Calculated properties

Ta3Ru2 (#65) by r2SCAN -> theoretical density 15.36 g cm⁻³, decomposition energy ΔEd (compound minus competing phases) 47 meV/atom, cohesive energy 7.63 eV atom⁻¹, D(EF) 0.73 per eV per atom